Compound  Case  Theory  Remark  Result
amorphous Al2O3 with 7.2 OH per 100 Å² of surface  reaction O-H* + MoO2Cl2 → O-MoO2Cl* + HCl at a full inhibitor layer of tris(dimethylamino)(methyl)silane (bound by SiMe(NMe2)3 + H* → SiC5H15N2* + C2H7N; 1.8 per nm²), in-plane cell area 1.11 nm²  r2SCAN+rVV10  one patch of a glass that a learned potential made; other bonds change too; the slab has a lower form  atoms-in-molecules (AIM) charge of the reacting O atom at the transition state -1.31 e; atoms-in-molecules (AIM) charge of the reacting H atom at the transition state 0.50 e; atoms-in-molecules (AIM) charge of the reacting Mo atom at the transition state 2.57 e; atoms-in-molecules (AIM) charge of the reacting Cl atom at the transition state -0.54 e
(101) surface of α-cristobalite SiO2 with 4.9 single Si-OH groups per nm²  reaction O-H* + Ru(EtCp)2 → O-Ru(EtCp)* + EtCpH (Ru(EtCp)2 = bis(ethylcyclopentadienyl)ruthenium) at a full inhibitor layer of (dimethylamino)trimethylsilane (bound by SiMe3(NMe2) + H* → SiC3H9* + C2H7N; 2.5 per nm²), in-plane cell area 1.63 nm²  r2SCAN+rVV10  -  atoms-in-molecules (AIM) charge of the reacting O atom at the transition state -1.55 e; atoms-in-molecules (AIM) charge of the reacting H atom at the transition state 0.24 e; atoms-in-molecules (AIM) charge of the reacting Ru atom at the transition state 0.81 e; atoms-in-molecules (AIM) charge of the reacting C atom at the transition state -0.11 e
amorphous HfO2 with 6.7 OH per nm²  reaction O-H* + HfCp(NMe2)3 → O-Hf(C5H5)(NMe2)2* + HNMe2 (HfCp(NMe2)3 = (cyclopentadienyl)tris(dimethylamido)hafnium) at a full inhibitor layer of 2,2,6,6-tetramethyl-3,5-heptanedione (enol) (bound by Hthd + OH* → C11H19O2* + H2O; 1.7 per nm²), less one molecule per cell,, 1.19 nm² cell  r2SCAN+rVV10  one patch of a glass that a learned potential made  atoms-in-molecules (AIM) charge of the reacting O atom at the transition state -1.34 e; atoms-in-molecules (AIM) charge of the reacting H atom at the transition state 0.61 e; atoms-in-molecules (AIM) charge of the reacting Hf atom at the transition state 2.42 e; atoms-in-molecules (AIM) charge of the reacting N atom at the transition state -1.24 e